Computed values

Q: What does r²SCAN with semicore states give for an O atom (bonded to 1 In, 1 Ga and 1 Zn at 1.80 to 2.18 Å) in non-crystalline InGaZnO₄ formed by cooling at 270 kelvin per picosecond (defect-free, quenched sample 2) (remark: such values missed their lab check; a learned potential made the glass)?
A: The quadrupole coupling C_Q of ¹⁷O is 4.77 MHz.